Calculated properties

| compound | system | method | remark | change in specific resistance relative to the clean grain boundary [fΩ m²] | resistance–area product (RA) [fΩ m²] | average probability of electron reflection [%] | G/A (Landauer) [×10¹⁵ S/m²] |
|---|---|---|---|---|---|---|---|
| O solute at the fcc Cu Σ3 (111)[1-10] STGB (coherent twin) | interstitial, 1.51 solute atoms/nm² | LAK + Landauer transport | the same calculation in r2SCAN missed its lab check on pure metals' clean boundaries; may not be converged | 0.177 | 0.204 | 18.5 | 0.9084 |